DFT results

With GFN1-xTB (tight binding), we obtain for Sn2GeSi5 (Cmm2) an elastic Debye temperature θ<sub>D</sub> of 326.8 K.
With PBEsol+D3(BJ)-ATM, we obtain for CsRbTe (P4/nmm, tetragonal) an electron effective mass of 0.31 m0.